Hf2Ni2Zr (space group C2/m, #12) by DFT (r2SCAN) -> modulus of rigidity (G) 41 GPa, modulus of elasticity 112 GPa
Cu3LiV3(010) slab (space group Cmmm, #65) by RPBE (remark: on (010), next to Cu and Li) -> RPBE activation energy for CO2 dissociation from the gas phase 0.38 eV, dissociation barrier of adsorbed CO2 (RPBE) 0.83 eV, transition-state energy ETS for dissociative adsorption of CO2 with the RPBE functional 0.38 eV
MoNaO24Y12Zr2 (space group R-3, #148) by hybrid DFT (HSE06) -> computed band-gap energy 3.2 eV
BiGa2LaO6 (space group Cmc21, #36) by hybrid DFT (HSE06) -> computed band-gap energy 4.4 eV
AgCsKO4P (space group Pnma, #62) by DFT (r2SCAN) -> average volume per atom 18 Å³ per atom
ThTa4S8 (space group P63/mmc) by DFT (r2SCAN) -> average volume per atom 21 Å³ per atom
chalcopyrite CuS2Tl(102) slab by DFT (r2SCAN) (remark: on (102), next to S and Tl) -> Ea(H2(g) dissociative adsorption, r2SCAN) 0.59 eV, energy of the H2 dissociation transition state with the r2SCAN functional 0.59 eV, dissociative chemisorption energy of H2 with fragments on neighbouring sites at the r²SCAN level 0.00 eV
PbLa2ZrO7 (space group Imma), (011) surface by DFT (r2SCAN) (remark: may be polar) -> E_surf 1.1 J/m2
Ba6Lu2O18Ta3Tl (space group C2/m, #12) by DFT (r2SCAN) -> formation enthalpy -3.2 eV per atom
Na2Ta5C6 (space group R-3m) by DFT (r2SCAN) -> formation enthalpy -0.4 eV per atom
Pd25Te8V5 (space group I4/m, #87) by DFT (PBEsol) -> average volume per atom 19 Å³ per atom
CoNi2Si6 (space group Immm) by DFT (r2SCAN) -> volumetric mass density 5.01 g cm⁻³, decomposition energy ΔEd (compound minus competing phases) -16 meV/atom, cohesive energy of the solid 5.09 eV per atom, density of states at the Fermi energy 0.12 per eV per atom
AuGa14InO24(110) slab (space group P1, #1) by DFT (r2SCAN) -> E_surf 0.4 J/m2
La13Nd6O28 (space group R-3m, #166) by DFT (r2SCAN) -> incompressibility 126 GPa
FH4KN2Zn (space group C2/c, #15) by hybrid DFT (HSE06) -> average volume per atom 14 Å³ per atom
Au24Ba11CsTh4Zn8 (space group P6/mmm, #191) by DFT (r2SCAN) -> net magnetization 0.0 Bohr magnetons per atom
Al5Cr2O18V5 (space group P-3, #147) by hybrid DFT (HSE06) -> computed smallest direct band-gap energy Eg,dir 2.68 eV, volumetric mass density 4.63 g cm⁻³, decomposition energy ΔEd (compound minus competing phases) 24 meV/atom
Ba4O3 (space group R-3m) by rev-vdW-DF2 -> average volume per atom 26 Å³ per atom
C48La9O8 (space group P-3m1, #164) by r2SCAN+rVV10 -> formation enthalpy -0.7 eV per atom
HgMo6 (space group P4/nmm, #129) by DFT (r2SCAN) -> net magnetization 0.0 Bohr magnetons per atom
AlCaCu7Ge3Mn4Se16 (space group P1, #1) by hybrid DFT (HSE06) -> formation enthalpy -0.7 eV per atom
Ni5CuB6 (space group Amm2), (011) surface, slab: large by DFT (r2SCAN) -> r²SCAN adsorption energy of H -0.46 eV, r²SCAN adsorption energy of Cl -0.93 eV, E_ads(H) − E_ads(Cl) (r2SCAN) 0.47 eV
BeSnP2 (space group P-4m2) by r2SCAN+rVV10 -> volumetric mass density 3.96 g cm⁻³, decomposition energy ΔEd (compound minus competing phases) 14 meV/atom, cohesive energy of the solid 3.90 eV per atom
Sc3ZrN (space group R-3m) by DFT (r2SCAN) (remark: the magnetic order is undecided) -> net magnetization 0.1 Bohr magnetons per atom